Calculated properties

1. Ge2N4Si (space group No. 122): DFT-LDA computed band gap 2.67 eV
2. In6O12W (space group No. 148): DFT (PBEsol) computed band gap 2.10 eV
3. CuPt-type In0.5Ga0.5As: r2SCAN meta-GGA (remark: doubtful: the gap is so narrow that the bands may be crossed or inverted) computed band gap 0.11 eV [expt.: In0.5Ga0.5As (alloy): band gap 0.8 eV (polycrystal, 100 K, direct, n = 5e16 to 2.5e18 cm-3, photoconductivity)]
4. AlBiGaSb (space group No. 156): r²SCAN+D3(BJ) computed band gap 0.00 eV
5. ordered W0.25Mo0.75STe (space group No. 6): DFT-LDA computed band gap 0.47 eV
6. GeHfPt (space group No. 216), at the lattice parameters of TiPtGe: HSE06 hybrid DFT computed band gap 1.78 eV
7. PtNiGeSi (space group P21), +2% biaxial strain in the (100) plane: DFT (PBEsol) computed band gap 0.00 eV
8. ZrPtGe (space group F-43m): LDA+SOC computed band gap 0.92 eV
9. cubic barium titanate: DFT (PBEsol) computed band gap 1.79 eV [expt.: band gap 3.41 eV (thermal gap from high-temperature equilibrium conductivity (above 600 C), conductivity minimum vs PO2)]
10. ordered Sn0.25Ge0.25Si0.5O2 (space group No. 143), +0.8% isotropic strain within the (0001) plane: HSE06@PBE computed band gap 5.33 eV
11. Ga3AlN4 (space group Pm), +1% biaxial strain in the (001) plane: DFT (PBEsol) computed band gap 2.23 eV [expt.: Al0.25Ga0.75N (alloy, amorphous): optical gap 4.1 eV (film, from transmission cutoff near 300 nm, UV-visible transmission)]
12. In2GaAlS6 (space group Cm), +2% biaxial strain in the (010) plane: GLLB-SC computed band gap 2.14 eV